DFT results

gaseous borazine⁺, doublet, cation of: borazine by ωB97X-D3(BJ) => lowest sum of Hirshfeld atomic charges over one BH group 0.28 e, highest net charge on an individual BH group from Hirshfeld population analysis 0.29 e, lowest sum of Hirshfeld atomic charges over one NH group -0.04 e, highest net charge on an individual NH group from Hirshfeld population analysis 0.22 e, Hirshfeld spin population per BH group (minimum value) 0.02, max Hirshfeld ρ_spin on one BH group 0.05